Calculated properties

PBEsol run on RbScHgBr6 (P312), (11-20) surface, 3.5 Å film finished: E_surf = 0.11 J/m2
HSE06 run on Sc₁₃Cu₁₁B₂O₂₆ (P1), far pair finished: calculated widest gap in the density of states around E_F = 1.498 eV, calculated gap between the highest occupied and lowest unoccupied levels = 1.179 eV
PBEsol run on CaLa₂ZrO₆ (R-3) finished: average volume per atom = 14.6 Å³/atom
r2SCAN run on In₅Al₃As₄Sb₄ (R3m), Ge incorporated on the Sb sublattice (site 4 of 4), 1 in 12 finished: energy of substitution = 0.89 eV
LDA run on Ir2NiO6 (P42/mnm) finished: density of states N(E) averaged over approximately E_F ± 0.4 eV = 0.630 states/eV per atom, near-E_F spin polarization = 8.33 %, highest spin magnetic moment among all atomic sites = 0.802 μ_B
r2SCAN run on TiAu₂ (I4/mmm), Ag incorporated on the Au sublattice, 1 in 18 finished: lattice parameter a = 3.432 angstrom, lattice parameter c = 8.596 angstrom, mean distance between the dopant and its 10 nearest neighbours = 2.832 angstrom, volumetric strain based on volume per atom = 0.007 %
mBEEF run on (110)-oriented NiAlS₂ surface (I-42d), 5.5 Å film finished: magnetic moment per atom = 0.25 μ_B/atom
PBEsol run on SrBiSe2F, Si substituting for Bi in a sheet, 1 in 4 (remark: doubtful) finished: work function φ = 4.85 eV
PET-OMat-S (machine-learned potential) run on Na₂MoCl₄F₂ (C2/m) finished: Γ-point frequency of the computational cell's topmost phonon branch = 487.9 1/cm
HSE06 run on Zr₂CoSi₂ (C2/m) (remark: doubtful: it includes the strain energy of another functional's geometry) finished: formation energy from the elements = -0.85 eV/atom
r2SCAN run on HfTi₃Al₂ (P-3m1) finished: lattice parameter a = 4.598 angstrom, lattice parameter c = 5.654 angstrom
HSE12s run on InGaAlP₃ (P1) finished: calculated widest gap in the density of states around E_F = 2.014 eV, calculated gap between the highest occupied and lowest unoccupied levels = 2.014 eV
HSE06 run on scheelite lanthanum orthoniobate, Zn incorporated on the Nb sublattice, 1 in 10 finished: energy of substitution = 12.18 eV
PBEsol run on (010)-oriented WAlO₄ surface (Cmmm), 13.3 Å film finished: E_surf = 0.86 J/m2
PBEsol run on La₈SiBi₅ (I-4) finished: density of states N(E) averaged over approximately E_F ± 0.4 eV = 0.897 states/eV per atom
BEEF-vdW run on YPdZnGe₂ (I-4m2), Li incorporated on the Pd sublattice, 1 in 5 (remark: doubtful: it includes the strain energy of another functional's geometry) finished: energy of substitution = 0.47 eV
r2SCAN+rVV10 run on V2AuS4 (Imm2), (100) surface, 6.3 Å film finished: work function φ = 4.98 eV
PBEsol run on Ca₄Sb₂S (I-42d), neutral Ca self-interstitial, 28-atom cell (remark: doubtful: the moment doesn't fit the electron count, so bands are partly filled on this k-mesh) finished: M_tot per cell = 0.658 μ_B, highest spin magnetic moment among all atomic sites = 0.037 μ_B
HSE06 run on (11-20)-oriented TaCoNiSi₃ surface (R3m), 7.7 Å film (remark: doubtful: it includes the strain energy of another functional's geometry) finished: E_surf = 2.17 J/m2
PBEsol run on (11-20)-oriented Nb₂CN surface (P6₃/mmc), 6.2 Å film finished: E_surf = 2.59 J/m2
PBEsol run on KIBr₆ (C2/m), Rb incorporated on the K sublattice, 1 in 4 finished: energy of substitution = -0.09 eV
mTASK run on 2H-silver aluminium oxide, Fe incorporated on the Al sublattice, 1 in 8 finished: calculated widest gap in the density of states around E_F = 2.020 eV, calculated gap between the highest occupied and lowest unoccupied levels = 2.020 eV [expt.: undoped AgAlO2 (β, cristobalite type): band gap = 2.95 eV]
optB88-vdW run on Ruddlesden–Popper Sr₃Ti₂O₇ (I4/mmm), Lu incorporated on the Sr sublattice (12-fold site), 1 in 6 (remark: doubtful) finished: M_tot per cell = 0.400 μ_B, highest spin magnetic moment among all atomic sites = 0.124 μ_B
PBEsol run on Al₃B₂As₅ (Imm2) (remark: without LO-TO splitting) finished: ω_max(Γ) = 602 1/cm
AM05 run on Sr₂Au₄ZnAl₃ (P-4m2) finished: formation energy from the elements = -0.57 eV/atom
r2SCAN run on Cs2NaTiCl6 (Fm-3m), (110) surface, 14.6 Å film finished: average nearest-neighbor distance ⟨d_NN⟩ = 2.687 angstrom, vertical distance between the film's topmost and bottommost nuclei = 14.40 angstrom, smallest interatomic separation = 2.337 angstrom
HSE06 run on Sc₃ZrO₆ (P2₁/m), neutral O vacancy defect (site 2 of 6), 40-atom cell, from the pure elements (remark: doubtful: it includes the strain energy of another functional's geometry) finished: defect formation energy = 6.91 eV
PBEsol run on (010)-oriented Sc₆PtSe₅ surface (C2/m), 17.2 Å film finished: E_surf = 1.00 J/m2
r2SCAN+SOC run on Ba3Ir4In4 (I-42m), neutral Ir vacancy, 33-atom cell finished: density of states N(E) averaged over approximately E_F ± 0.4 eV = 0.614 states/eV per atom
HSE06 run on (10-11)-oriented Hf₁₀Ga₆N surface (P-31m), 8.7 Å film (remark: doubtful: it includes the strain energy of another functional's geometry) finished: E_surf = 2.08 J/m2
PET-OMat-S (machine-learned potential) run on InGa4Bi (P6/mmm) (remark: doubtful: it relaxed to a cell whose proportions differ from the given one's by over 8%) finished: compression modulus = 48 GPa
HSE06 run on (010)-oriented Ga₂AlAsSe₃ surface (Cm), 9.7 Å film finished: average nearest-neighbor distance ⟨d_NN⟩ = 2.360 angstrom, vertical distance between the film's topmost and bottommost nuclei = 9.697 angstrom, smallest interatomic separation = 2.309 angstrom